Simulation summary

We ran ωB97X on K2NiF4-type Ca2SiO4 (I4/mmm) (+1% (100) biaxial strain) and found that its calculated band gap is 11.28 eV.